Simulation summary

| Compound | Symmetry | Case | Theory | Surface energy [J/m2] |
|---|---|---|---|---|
| hexagonal Zr<sub>5</sub>Pb<sub>3</sub>Te | P6<sub>3</sub>/mcm | (10-10) surface | r²SCAN | 1.15 |